- Ba4AsBiO (I4mm, tetragonal): HISS elastic stiffness constant C33 63.75 GPa, elastic stiffness constant C44 18.64 GPa, largest normal-mode wavenumber at the simulation cell's Brillouin-zone center 277.1 1/cm, ν (Hill average) 0.261, longitudinal wave speed c_L in a polycrystal 3.365 km/s, transverse wave speed c_T in a polycrystalline solid 1.913 km/s
- ordered Ga0.8Al0.2Sb (Imm2, orthorhombic), +2.25% [001]/[010] shear strain: DFT-PBEsol lowest zone-center optical phonon frequency (negative if imaginary) 45.89 1/cm
- RuMoCN (Amm2): DFT-PBEsol lowest zone-center optical phonon frequency (negative if imaginary) -56.74 1/cm
- BiSnSbTe4 (R3m): rev-vdW-DF2 (remark: doubtful: the gap is so narrow that the bands may be inverted) CBM effective mass 0.10 m_e